Calculated properties

1. Pb(100) on a K2MgH4(001) substrate: r²SCAN+rVV10 shortest distance across 2.14 Å, interface dipole 1.55 eV
2. Pnnm FeAs2(101) on Fd-3m MgAl2O4(100): r²SCAN+rVV10 with HSE06 band edges valence offset (film less substrate) 3.67 eV, conduction offset (film less substrate) -2.28 eV
3. 1L-GaSe/1L-In2Se3-oct: HSE06 with r²SCAN's spin-orbit shift theoretical lower sheet's gap 1.50 eV, theoretical upper sheet's gap 2.98 eV
4. Ti(10-10) on a CaCO3(10-14) substrate, lattice match 3: r²SCAN+rVV10 (remark: this method failed a lab check: work of separation) work of separation 1.24 J/m²